Simulation summary

Task: estimate the r2SCAN molecular dynamics result for the recoil ejection of TiCl from the surface of initially bare TiN(100), then modified (added Cl: 1.4 per nm²) (kick along the outward normal to the group TiCl as a whole, which has 5 Ti-N bonds to the surface and whose Ti lies 2.35 Å below the highest atom, 0.71 nm² cell at 0 K, one trajectory after a recoil of 8.739 eV).
Answer: sphere-integrated magnetic moment on the TiCl fragment after 13.2 fs 0.00 Bohr magnetons, sphere-integrated magnetic moment on the TiCl fragment after 24.17 fs 0.72 Bohr magnetons, sphere-integrated magnetic moment on the TiCl fragment after 38.94 fs 1.33 Bohr magnetons, sphere-integrated magnetic moment on the TiCl fragment after 58.43 fs 1.75 Bohr magnetons, sphere-integrated magnetic moment on the TiCl fragment after 80.88 fs 1.98 Bohr magnetons and sphere-integrated magnetic moment on the TiCl fragment after 111.76 fs 1.97 Bohr magnetons